Calculated properties

| crystal | space group | system | functional | remark | result |
|---|---|---|---|---|---|
| TaLiN2 | I-42d | in the LiVN2 lattice | DFT-r2SCAN | - | wavenumber of the lowest-lying optical phonon at the Brillouin zone centre (negative if imaginary) 190.9 1/cm; orientationally averaged electronic relative permittivity ε_r,∞ 6.122; isotropically averaged refractive index n(λ → ∞) 2.474; n_e − n_o 0.153 |
| SnCdAsSb | Cc | - | SevenNet-0 (machine-learned potential) | - | wavenumber of the lowest-lying optical phonon at the Brillouin zone centre (negative if imaginary) 39.02 1/cm |
| Zr2N2Se | P6_3/mmc | under 8 GPa pressure | DFT (LDA) | - | wavenumber of the lowest-lying optical phonon at the Brillouin zone centre (negative if imaginary) 86.72 1/cm |
| Ga3In4P3As4 | R3m | ε_[0001] = +3%, uniaxial | PET-OMat-S (machine-learned potential) | - | wavenumber of the lowest-lying optical phonon at the Brillouin zone centre (negative if imaginary) 29.30 1/cm |
| CuRb2Br3Cl | Amm2 | in the Rb2AgBr3Cl lattice | DFT-r2SCAN | - | wavenumber of the lowest-lying optical phonon at the Brillouin zone centre (negative if imaginary) 40.94 1/cm |
| CdPb2Se2Te | P3m1 | - | BEEF-vdW | - | wavenumber of the lowest-lying optical phonon at the Brillouin zone centre (negative if imaginary) 26.45 1/cm |
| MnNb3 | Cmmm | - | PET-OMat-S (machine-learned potential) | - | wavenumber of the lowest-lying optical phonon at the Brillouin zone centre (negative if imaginary) 106.5 1/cm |
| Ni6VTa | Cmmm | ε_[100] = +3%, uniaxial | DFT-HSE06 | - | wavenumber of the lowest-lying optical phonon at the Brillouin zone centre (negative if imaginary) 108.8 1/cm |
| NiCu2SiO4 | P2/m | ε = +1.6% along [001], all other strain components zero | MACE-MPA-0 (machine-learned potential) | - | wavenumber of the lowest-lying optical phonon at the Brillouin zone centre (negative if imaginary) 96.13 1/cm |
| ordered In0.5Ga0.25Al0.25Sb | Pmm2 | - | DFT-r2SCAN | - | wavenumber of the lowest-lying optical phonon at the Brillouin zone centre (negative if imaginary) 37.88 1/cm; directionally averaged lattice thermal conductivity κ_L at 300 K 12.38 W/mK; direction-averaged lattice contribution to the thermal conductivity at 300 K with every element isotopically pure 12.49 W/mK |
| BiCsFr2H2F4 | I4/mmm | - | DFT-PBEsol | - | wavenumber of the lowest-lying optical phonon at the Brillouin zone centre (negative if imaginary) -244.3 1/cm; orientationally averaged electronic relative permittivity ε_r,∞ 3.234; isotropically averaged refractive index n(λ → ∞) 1.798; n_e − n_o 0.304 |
| CaZrN2 | R-3m | at 1.5 GPa | DFT-PBEsol | - | wavenumber of the lowest-lying optical phonon at the Brillouin zone centre (negative if imaginary) 150.6 1/cm; directionally averaged lattice thermal conductivity κ_L at 300 K 15.42 W/mK; in-plane (⊥ c) lattice thermal conductivity at 300 K 17.67 W/mK; c-axis phonon thermal conductivity κ_ph at T = 300 K 10.92 W/mK; direction-averaged lattice contribution to the thermal conductivity at 300 K with every element isotopically pure 15.93 W/mK |
| BS | P-3m1 | - | r2SCAN+D3(BJ) | - | wavenumber of the lowest-lying optical phonon at the Brillouin zone centre (negative if imaginary) 210.9 1/cm; directionally averaged lattice thermal conductivity κ_L at 300 K 153.0 W/mK; in-plane (⊥ c) lattice thermal conductivity at 300 K 226.3 W/mK; direction-averaged lattice contribution to the thermal conductivity at 300 K with every element isotopically pure 169.4 W/mK |
| HfPdCuIn | F-43m | +4.5% biaxial strain in the (110) plane | DFT-r2SCAN | - | wavenumber of the lowest-lying optical phonon at the Brillouin zone centre (negative if imaginary) 64.81 1/cm |
| LiNaH4O2BrI | Pm | under 2 GPa pressure | DFT-r2SCAN | - | wavenumber of the lowest-lying optical phonon at the Brillouin zone centre (negative if imaginary) 55.70 1/cm; orientationally averaged electronic relative permittivity ε_r,∞ 2.883; isotropically averaged refractive index n(λ → ∞) 1.698 |
| In2Mg6Ca | P4/mmm | - | DFT-HSE06 | - | wavenumber of the lowest-lying optical phonon at the Brillouin zone centre (negative if imaginary) 58.20 1/cm |
| CuTaTiC | R3m | - | DFT-PBEsol | - | wavenumber of the lowest-lying optical phonon at the Brillouin zone centre (negative if imaginary) 113.5 1/cm |
| CuAl2-type In2Cu | I4/mcm | +1.5% shear strain between [001] and [100] | DFT-PBEsol | - | wavenumber of the lowest-lying optical phonon at the Brillouin zone centre (negative if imaginary) 73.47 1/cm |
| ordered GaTe0.5S0.5 | P6_3mc | under 4 GPa pressure | r2SCAN+D3(BJ) | - | wavenumber of the lowest-lying optical phonon at the Brillouin zone centre (negative if imaginary) 28.71 1/cm |
| Ga2Al2N3As | P3m1 | at 20 GPa | DFT-r2SCAN | doubtful | wavenumber of the lowest-lying optical phonon at the Brillouin zone centre (negative if imaginary) 13.58 1/cm |
| Bi2BaB2O7 | R32 | - | DFT-PBEsol | - | wavenumber of the lowest-lying optical phonon at the Brillouin zone centre (negative if imaginary) -74.63 1/cm; orientationally averaged electronic relative permittivity ε_r,∞ 4.458; isotropically averaged refractive index n(λ → ∞) 2.111; n_e − n_o -0.297 |
| Cu2Sb-type MnAlGe | P4/nmm | -1% uniaxial strain along [001] | DFT-PBEsol | - | wavenumber of the lowest-lying optical phonon at the Brillouin zone centre (negative if imaginary) 124.6 1/cm |
| PSeCl | P3m1 | - | HSE06+D3 | - | wavenumber of the lowest-lying optical phonon at the Brillouin zone centre (negative if imaginary) 63.53 1/cm |
| Au2LaSrP2 | P-3m1 | ε_[11-20] = -2.4%, uniaxial | DFT-r2SCAN | - | wavenumber of the lowest-lying optical phonon at the Brillouin zone centre (negative if imaginary) 64.25 1/cm |